Calculated properties

DD-RSH-CAM run on stibnite Sb2S3 (Pnma), interstitial Ti (remark: this charge state isn't settled) finished: nearest-neighbour Ti–S distance, charge state +4 = 2.27 Å, nearest-neighbour Ti–S distance, charge state +3 = 2.34 Å, nearest-neighbour Ti–S distance, charge state -3 = 2.28 Å